Formula & Symmetry & Method & Sn s character of the valence band edge [%] \\
\hline
SnSi2O5 & C2/c & r2SCAN meta-GGA & 40 \\
SnTa$_2$O$_6$ & C2/c, No. 15 & r2SCAN meta-GGA & 45 \\